First-principles data

formula	case	method	remark	quadrupole coupling C_Q of ⁷¹Ga [MHz]
a-InGaZnO4 at a low density of 5.24 g/cm³	Ga atom (bonded to 4 O; 3.85 Å from the defect) at an O vacancy (charge +2; the missing O was bonded to 2 Ga and 1 Zn; nearest metals Zn at 2.3 Å, Ga at 2.5 Å, Ga at 2.7 Å, In at 3.3 Å and Ga at 3.8 Å)	HSE06 on r²SCAN geometries	such values missed their lab check; a learned potential made the glass; includes a lasting rearrangement of the glass; the sign means little, as η is near 1	-13.1